DFT results

DFT (PBEsol) run on titanium disilicide (TiSi₂) (Fddd, no. 70), random substitution of titanium by nickel, 2.9 defects per 100 lattice sites, i.e. 9% of the Ti sublattice finished: atomic RMSD from ideal lattice sites = 0.05 Å, max. principal strain vs. ideal crystal of equal volume, any cell, ±2 % points = 0.5 %
DFT (PBEsol) run on rhodium metal (Rh) (Fm3̄m, no. 225), random substitution of rhodium by platinum, concentration of 25.0 per 100 host sites finished: atomic RMSD from ideal lattice sites = 0.03 Å, max. principal strain vs. ideal crystal of equal volume, any cell, ±2 % points = 0.1 %
DFT (PBEsol) run on TiN (Fm-3m), randomly placed Mo atoms on Ti sites, 2.9 per 100 lattice sites, or 6% of the Ti sites finished: atomic RMSD from ideal lattice sites = 0.03 Å, max. principal strain vs. ideal crystal of equal volume, any cell, ±2 % points = 0.1 %
DFT (PBEsol) run on Al (Fm-3m), randomly placed In atoms on Al sites, 25.0 per 100 lattice sites (remark: a cell changed shape, which a film might not allow) finished: atomic RMSD from ideal lattice sites = 0.23 Å, max. principal strain vs. ideal crystal of equal volume, any cell, ±2 % points = 5.3 %
DFT (PBEsol) run on copper (Cu) (Fm3̄m, no. 225), random substitution of copper by palladium, concentration of 25.0 per 100 host sites finished: atomic RMSD from ideal lattice sites = 0.08 Å, max. principal strain vs. ideal crystal of equal volume, any cell, ±2 % points = 0.3 %
DFT (PBEsol) run on nickel monosilicide (NiSi) (Pnma, no. 62), random substitution of silicon by zirconium, 6.2 defects per 100 lattice sites, i.e. 12% of the Si sublattice (remark: many defects may have changed form on relaxing; a cell changed shape, which a film might not allow) finished: atomic RMSD from ideal lattice sites = 0.31 Å, max. principal strain vs. ideal crystal of equal volume, any cell, ±2 % points = 3.6 %
DFT (PBEsol) run on CuAl2 (I4/mcm), randomly placed Ge atoms on Al sites, 11.9 per 100 lattice sites, or 18% of the Al sites finished: atomic RMSD from ideal lattice sites = 0.05 Å, max. principal strain vs. ideal crystal of equal volume, any cell, ±2 % points = 1.2 %
DFT (PBEsol) run on molybdenum (Mo) (Im3̄m, no. 229), random substitution of molybdenum by tantalum, concentration of 6.0 per 100 host sites finished: atomic RMSD from ideal lattice sites = 0.02 Å, max. principal strain vs. ideal crystal of equal volume, any cell, ±2 % points = 0.1 %
DFT (PBEsol) run on iridium (Ir) (Fm3̄m, no. 225), random substitution of iridium by niobium, concentration of 5.8 per 100 host sites finished: atomic RMSD from ideal lattice sites = 0.03 Å, max. principal strain vs. ideal crystal of equal volume, any cell, ±2 % points = 0.1 %
DFT (PBEsol) run on NiAl (Pm-3m), randomly placed Rh atoms on Ni sites, 2.8 per 100 lattice sites, or 6% of the Ni sites finished: atomic RMSD from ideal lattice sites = 0.03 Å, max. principal strain vs. ideal crystal of equal volume, any cell, ±2 % points = 0.2 %
DFT (PBEsol) run on nickel disilicide (NiSi₂) (Fm3̄m, no. 225), random substitution of silicon by aluminum, 2.9 defects per 100 lattice sites, i.e. 4% of the Si sublattice finished: atomic RMSD from ideal lattice sites = 0.03 Å, max. principal strain vs. ideal crystal of equal volume, any cell, ±2 % points = 0.5 %
DFT (PBEsol) run on Ru₂Al₃ (I4/mmm, no. 139), antisite mixing between the sublattices, long-range order parameter S = 0.90 (S = 1 fully ordered, S = 0 fully random), ferromagnetic starting moments (remark: relaxed without spin) finished: atomic RMSD from ideal lattice sites = 0.11 Å, max. principal strain vs. ideal crystal of equal volume, any cell, ±2 % points = 1.3 %
DFT (PBEsol) run on Ti3Al (P63/mmc), randomly placed Al vacancies, 6.2 per 100 lattice sites, or 25% of the Al sites (remark: the lattice partly rebuilt itself on relaxing; a cell changed shape, which a film might not allow; not fully relaxed) finished: atomic RMSD from ideal lattice sites = 0.54 Å, max. principal strain vs. ideal crystal of equal volume, any cell, ±2 % points = 9.5 %
DFT (PBEsol) run on dicobalt silicide (Co₂Si) (Pnma, no. 62), Co lattice sites left vacant at random, starting from ferromagnetic order, with defects on 18% of cobalt positions, or 12.0 out of 100 sites in the crystal (remark: a cell changed shape, which a film might not allow) finished: atomic RMSD from ideal lattice sites = 0.23 Å, max. principal strain vs. ideal crystal of equal volume, any cell, ±2 % points = 3.4 %